First-principles data

tetragonal Ge2Ti (I4/mmm, no. 139); r2SCAN meta-GGA; mean density of states in a window of roughly ±0.2 eV centred on EF: 0.836 states/eV per atom; Fermi-surface average of vF: 4.645 10⁵ m/s; relative energy E_rel (reference: Fddd structure): 188.5 meV atom⁻¹
orthorhombic IrRu4W (Amm2, no. 38), -2.4% uniaxial strain along [100]; DFT (PBE); mean density of states in a window of roughly ±0.2 eV centred on EF: 0.814 states/eV per atom
WN (P63/mmc), +3% biaxial strain in the (0001) plane; DFT (PBE); mean density of states in a window of roughly ±0.2 eV centred on EF: 0.352 states/eV per atom; strain energy per atom: 38.97 meV atom⁻¹; mean biaxial stress (tension positive): 19.72 GPa
orthorhombic LiMo3O4 (Cmmm, no. 65), at 20 GPa; DFT (PBE); mean density of states in a window of roughly ±0.2 eV centred on EF: 0.465 states/eV per atom
tetragonal Ca2MnO6V (P4/mmm, no. 123); DFT (PBE); mean density of states in a window of roughly ±0.2 eV centred on EF: 0.212 states/eV per atom; degree of spin polarisation around EF: -29.13 %; highest spin magnetic moment among all atomic sites: 2.716 μB
orthorhombic Co3Fe (Pmm2, no. 25), -1% biaxial strain in the (010) plane; optB86b-vdW; mean density of states in a window of roughly ±0.2 eV centred on EF: 1.149 states/eV per atom; Fermi-surface average of vF: 2.166 10⁵ m/s; degree of spin polarisation around EF: -61.21 %; highest spin magnetic moment among all atomic sites: 2.413 μB
rhombohedral As5B4Ga (R3m, no. 160); GFN1-xTB (tight binding); mean density of states in a window of roughly ±0.2 eV centred on EF: 0.077 states/eV per atom
orthorhombic Ag2NiSn (Pmmn, no. 59), at 5 GPa; DFT (PBE); mean density of states in a window of roughly ±0.2 eV centred on EF: 0.455 states/eV per atom
cubic CdLi2Sn (Fm-3m, no. 225); r2SCAN meta-GGA; mean density of states in a window of roughly ±0.2 eV centred on EF: 0.326 states/eV per atom
Ti2HfCN2 (P3m1); DFT (PBE); mean density of states in a window of roughly ±0.2 eV centred on EF: 0.372 states/eV per atom
trigonal Cd2MgO4Sn (P3m1, no. 156); r2SCAN meta-GGA; mean density of states in a window of roughly ±0.2 eV centred on EF: 0.050 states/eV per atom
hexagonal NiSi (P63/mmc, no. 194), started as wurtzite; vdW-DF2; mean density of states in a window of roughly ±0.2 eV centred on EF: 0.604 states/eV per atom; relative energy E_rel (reference: P213 structure): 124.7 meV atom⁻¹
trigonal CGeSiSn (P3m1, no. 156), -3% biaxial strain in the (0001) plane, other dimensions held; optB88-vdW; mean density of states in a window of roughly ±0.2 eV centred on EF: 0.053 states/eV per atom; strain energy per atom: 26.49 meV atom⁻¹; mean biaxial stress (tension positive): -7.838 GPa
Pd2CoNi (P3m1); revTPSS; mean density of states in a window of roughly ±0.2 eV centred on EF: 1.178 states/eV per atom; Fermi-surface average of vF: 2.928 10⁵ m/s; degree of spin polarisation around EF: -68.00 %; highest spin magnetic moment among all atomic sites: 1.947 μB
VHfCN (I-4m2), on the lattice of TiHfCN; DFT (PBEsol); mean density of states in a window of roughly ±0.2 eV centred on EF: 0.457 states/eV per atom
tetragonal Ba2O6PbSn (P4/mmm, no. 123), +0.5% biaxial strain in the (001) plane; DFT (PBE) (remark: doubtful); mean density of states in a window of roughly ±0.2 eV centred on EF: 0.057 states/eV per atom
rhombohedral BiFe2LaO6 (R32, no. 155); DFT (PBEsol); mean density of states in a window of roughly ±0.2 eV centred on EF: 0.567 states/eV per atom; degree of spin polarisation around EF: -61.81 %; highest spin magnetic moment among all atomic sites: 2.379 μB
orthorhombic CN4Nb3V2 (Amm2, no. 38), +3% biaxial strain in the (010) plane; DFT (PBE); mean density of states in a window of roughly ±0.2 eV centred on EF: 0.418 states/eV per atom
orthorhombic MoP (Cmcm, no. 63); LAK; mean density of states in a window of roughly ±0.2 eV centred on EF: 0.553 states/eV per atom; Fermi-surface average of vF: 5.402 10⁵ m/s
orthorhombic GeHfSiV (Pmm2, no. 25), at 10 GPa; WC; mean density of states in a window of roughly ±0.2 eV centred on EF: 0.482 states/eV per atom
orthorhombic B2FeNi (Amm2, no. 38); DFT (PBE); mean density of states in a window of roughly ±0.2 eV centred on EF: 0.334 states/eV per atom; Fermi-surface average of vF: 3.862 10⁵ m/s; degree of spin polarisation around EF: 13.21 %; highest spin magnetic moment among all atomic sites: 1.379 μB
HfZrSe2Te2 (P2/m), -2.4% uniaxial strain along [001]; DFT-LDA; mean density of states in a window of roughly ±0.2 eV centred on EF: 0.171 states/eV per atom
orthorhombic Al3Y2Zr3 (Amm2, no. 38), +2% biaxial strain in the (010) plane, other dimensions held; DFT (PBE); mean density of states in a window of roughly ±0.2 eV centred on EF: 0.895 states/eV per atom; strain energy per atom: 7.458 meV atom⁻¹; mean biaxial stress (tension positive): 2.569 GPa
trigonal GeNiPd (P3m1, no. 156), -1.6% biaxial strain in the (0001) plane; DFT (PBE); mean density of states in a window of roughly ±0.2 eV centred on EF: 0.444 states/eV per atom; strain energy per atom: 2.124 meV atom⁻¹; mean biaxial stress (tension positive): -1.566 GPa
hexagonal Ga2La (P6/mmm, no. 191); DFT (PBEsol); mean density of states in a window of roughly ±0.2 eV centred on EF: 0.548 states/eV per atom; Fermi-surface average of vF: 4.595 10⁵ m/s
tetragonal Al5Co4Ni (P4/m, no. 83), -3.6% biaxial strain in the (001) plane, other dimensions held; DFT (PBE); mean density of states in a window of roughly ±0.2 eV centred on EF: 0.523 states/eV per atom; degree of spin polarisation around EF: 24.26 %; highest spin magnetic moment among all atomic sites: 0.210 μB; strain energy per atom: 39.63 meV atom⁻¹; mean biaxial stress (tension positive): -16.09 GPa
Cr3Si-type Mo3Si, -3% biaxial strain in the (110) plane, other dimensions held; DFT (PBEsol) (remark: doubtful); mean density of states in a window of roughly ±0.2 eV centred on EF: 0.376 states/eV per atom
orthorhombic Ag5Mg3Y2 (Amm2, no. 38), on the lattice of Y2Mg3Cd5; optB88-vdW; mean density of states in a window of roughly ±0.2 eV centred on EF: 0.754 states/eV per atom
tetragonal Cu2Si4TaY (P4mm, no. 99), +1.6% biaxial strain in the (110) plane; DFT (PBEsol); mean density of states in a window of roughly ±0.2 eV centred on EF: 0.275 states/eV per atom; strain energy per atom: 6.424 meV atom⁻¹; mean biaxial stress (tension positive): 4.127 GPa
IrPt (C2/m); DFT-LDA; mean density of states in a window of roughly ±0.2 eV centred on EF: 1.298 states/eV per atom; Fermi-surface average of vF: 3.849 10⁵ m/s
rhombohedral AgCu2Sn (R-3m, no. 166), at 4.5 GPa; r2SCAN meta-GGA; mean density of states in a window of roughly ±0.2 eV centred on EF: 0.212 states/eV per atom
trigonal Au2MgO4Si (P-3m1, no. 164); r2SCAN meta-GGA; mean density of states in a window of roughly ±0.2 eV centred on EF: 0.640 states/eV per atom